Calculated properties

Compound & System & Method & Remark & Result \\
\hline
gas-phase dissociation V(iPr)Cl3 → V(iPr)Cl2 + Cl & - & B2GP-PLYP-D3(BJ)//ωB97X-D3(BJ) & not checked against measurements; spin-contaminated & D_0 3.31 eV \\
gaseous MoCl3(OMe)⁻ & quartet, anion of: trichloro(methoxo)molybdenum & ωB97X-D3(BJ) & - & Hirshfeld charge on Mo 0.48 e; least positive Hirshfeld partial charge among the chlorine atoms -0.40 e; highest net charge on an individual chlorine atom from Hirshfeld population analysis -0.36 e; net Hirshfeld charge on the methoxide ligand -0.30 e; Hirshfeld atomic spin population of molybdenum 2.51; minimum Cl atomic spin population (Hirshfeld) 0.11 \\
gaseous Ru(C2H4)(CO)4⁺ & doublet, cation of: tetracarbonyl(ethylene)ruthenium & ωB97X-D3(BJ) & - & shortest Ru–C bond length (central atom to ligand) 1.948 Å; max. central atom-ligand distance d(Ru-C) 2.437 Å; θ_min(C–Ru–C) 90 degrees; widest angle at ruthenium between two Ru–C bonds 172 degrees; smallest C-Ru-C2H4 angle 88 degrees; largest C-Ru-C2H4 angle 163 degrees \\
adsorbed NH3 on clean GaAs(110) & adsorbed without dissociation, 0.74/nm² & r²SCAN+rVV10 & - & d_min(N_ads-Ga_surf) 2.10 Å; largest N-H bond length change upon adsorption 0.010 Å \\